First-principles data

r2SCAN predicts that orthorhombic Mn5Ga2B2 [Cmce] has a cell volume per atom of 11.5 A^3/atom.
r2SCAN gives monoclinic Ni3AsP [P21/c] a cell volume per atom of 12.6 A^3/atom.
r2SCAN+rVV10 gives monoclinic Sr4AsCl5 [C2/m] a cell volume per atom of 30.9 A^3/atom.
r2SCAN+rVV10 predicts that C10H20Cl2CuN4O10 [P-1] has a cell volume per atom of 9.1 A^3/atom.
r2SCAN+U predicts that orthorhombic CeAmZr2O7 [Imma] has a cell volume per atom of 13.9 A^3/atom.
r2SCAN+U+rVV10 predicts that tetragonal Cs2MoSCl5 [I4mm] has a cell volume per atom of 29.2 A^3/atom.
r2SCAN predicts that LaCuSnSe2S [Cmcm] has a cell volume per atom of 24.7 A^3/atom.
r2SCAN predicts that orthorhombic Ga13Sn3 [Amm2] has a cell volume per atom of 20.3 A^3/atom.